compound  theory  remark  interlayer binding energy [meV Å⁻²]  interlayer spacing [Å]  interface dipole barrier [eV]
2D heterostructure CdI2/HfSe2  r2SCAN+rVV10  -  11.3  3.63  -0.0912
2D heterostructure PtTeS/In2Se3-tet  r2SCAN+rVV10  unreliable, as it has next to no gap  14.2  3.27  0.277
CH on HgI2  r2SCAN+rVV10  -  9.61  2.92  -0.0473
Bi2Te2Se on PtSeTe  r2SCAN+rVV10  unreliable, as it has next to no gap  14.5  3.68  0.112
2D heterostructure CdCl2/PtSSe  r2SCAN+rVV10  -  11.1  3.46  -0.0745
2D heterostructure WTeS/MoTe2  r2SCAN+rVV10  -  17.7  3.60  0.126
2D heterostructure CaI2/ZrS3  r2SCAN+rVV10  -  10.9  3.62  -0.0302
LaOBr on HfSe3  r2SCAN+rVV10  -  12.6  3.53  -0.0265
2D heterostructure MoSe2/BiBrTe  r2SCAN+rVV10  -  14.0  3.62  0.0149
2D heterostructure BiITe/In2Se3-oct  r2SCAN+rVV10  -  12.4  3.54  -0.154
WS2 on Mo0.75W0.25S2  r2SCAN+rVV10  -  17.9  3.38  -0.0286
2D heterostructure ZrNI/WSe2  r2SCAN+rVV10  -  16.1  3.66  -0.0586